- a-InGaZnO₄ model prepared by cooling at 270 K/ps, Zn atom (bonded to 4 O; 3.77 Å from the defect) at interstitial H (charge -1; as a hydroxyl; nearest metals Ga at 2.4 Å, In at 2.6 Å, In at 2.6 Å, Zn at 3.0 Å and Ga at 3.2 Å): r2SCAN (remark: such values missed their lab check; a learned potential made the glass; it may ionize in a larger cell; metals trap two of the electrons, and in HSE06 such forms are almost never as stable as charge +1; includes a lasting rearrangement of the glass) ⁶⁷Zn quadrupole coupling constant (C_Q) 18.3 MHz, EFG asymmetry parameter η 0.47
- antipolar orthorhombic (Pbca) HfO2 with Mg on 3.12% of the cation sites and compensating vacancies on 1.56% of the O sites, clamped to the polar phase's (001) plane at -3% biaxial strain, in its own lowest orientation, one quasi-random Hf31MgO63 cell: PBEsol (remark: not checked against measurements) energy relative to the polar orthorhombic Pca2_1 film -85.1 meV per formula unit
- surface reaction AlH₃Cl_ads → AlH₃_ads + Cl_ads on single-crystal Ru(0001): harmonic transition-state theory on r²SCAN+rVV10//rev-vdW-DF2 (remark: the same calculation in rev-vdW-DF2 missed its lab check on barriers; DFT didn't follow the whole path) log10(kf/s⁻¹) at 200 °C 3.5, log10(kf/s⁻¹) at 300 °C 5.1, log10(kf/s⁻¹) at 400 °C 6.2, 300 °C reverse rate constant per site at unit coverages, log10(k/s⁻¹) 8.7
- wurtzite AlN with Zn on 4.17% of the cation sites and Ge on 4.17% of the cation sites, stress-free, one quasi-random Al44Zn2Ge2N48 cell: r²SCAN+rVV10 CN_eff(Al) 4.0, average bond distance of Al to its bonded neighbors 1.888 angstrom, CN_eff(Zn) 4.0, average bond distance of Zn to its bonded neighbors 2.018 angstrom, CN_eff(Ge) 4.0, average bond distance of Ge to its bonded neighbors 1.873 angstrom
- α-quartz SiO2(0001) with 9.7 F per nm², etch step (*O)2SiF2 + ClF3(g) → (*O)SiF3 + *OClF2 (ClF3 breaking the Si-O back bond), 1.44 nm² cell: HSE06-D3(BJ)//r²SCAN+rVV10 (remark: r2SCAN+rVV10 missed its lab check on barriers; a lower path may exist; other bonds change too) Ea,rev 0.69 eV
- cubic Y₂O₃ [Ia-3, No. 206], interstitial H atom, charge 0, spin 1/2, about C3 symmetry, nucleus: Y with 6 O at 2.25 to 2.33 Å, 4.2 Å from the atom with the most spin, mean of 3 alike: DD-PBE0 on HSE06 geometries (remark: this charge is never the stable one) spin density integrated over the atom's Voronoi cell 0.000 electrons
- Si(OEt)4 adsorbed on bare W(110), coverage 0.88 per nm², intact: r²SCAN+rVV10 (remark: this method missed its lab check; partly dissociated, with a bond stretched by over 18%; at best metastable, as a reacted form is lower in r2SCAN+rVV10) Ead (negative values indicate attraction to the surface) -2.68 eV
- surface reaction HCHO_ads → CH₂_ads + O_ads on single-crystal Ir(111): harmonic transition-state theory on rev-vdW-DF2 (remark: this method missed its lab check on barriers) log10(kf/s⁻¹) at 200 °C 3.4, log10(kf/s⁻¹) at 300 °C 5.2, log10(kf/s⁻¹) at 400 °C 6.4, 300 °C reverse rate constant per site at unit coverages, log10(k/s⁻¹) 2.9, log10 of the reaction probability per incident gas molecule at 300 °C -3.6
- gaseous GaF3(SMe2), name: (dimethyl sulfide)trifluorogallium: ωB97X-D3(BJ) Ga Hirshfeld charge 0.56 e, Hirshfeld net atomic charge on each fluorine -0.32 e, Hirshfeld charge on the dimethyl sulfide ligand 0.41 e
- Si₀.₅Ge₀.₅(100)-(2×1) surface, each dimer atom capped by one H, etch step (*Si)2(*SiH)GeF + HF(g) + H2O(g) → (*Si)2GeF2 + *SiH2 + H2O(g) (HF breaking the Ge-Si dimer bond, with H2O as the proton's relay), at a site where one Ge atom starts bonded to F at 1.76, Si at 2.40, Si at 2.41, Si at 2.45 Å, 1.22 nm² cell: HSE06-D3(BJ)//r²SCAN+rVV10 (remark: r2SCAN+rVV10 missed its lab check on barriers; one random arrangement of the alloy) E(TS) − E(adsorbed state) 1.59 eV, ETS relative to the separated reactants 0.72 eV, backward barrier from the adsorbed product state 1.56 eV
- the reaction Pt(CH3)2(cod)* → Pt(CH3)(cod)* + CH3* on Si-terminated PtSi(011) (axes b < a < c), cod: 1,5-cyclooctadiene: rev-vdW-DF2 (remark: this method missed its lab check; it probably has a faster way to split; DFT didn't follow the whole path) forward barrier Ea,fwd, referenced to the adsorbed reactant 0.39 eV, ETS relative to the gas-phase reactant -1.63 eV
- Cu–F bond scission of CuF* to Cu* + F* over Cu(111): harmonic transition-state theory on RPBE//rev-vdW-DF2 log10(kf/s⁻¹) at 200 °C 10.4, log10(kf/s⁻¹) at 300 °C 10.9, log10(kf/s⁻¹) at 400 °C 11.2, 300 °C reverse rate constant per site at unit coverages, log10(k/s⁻¹) 12.0, log10 of the reaction probability per incident gas molecule at 300 °C 0.0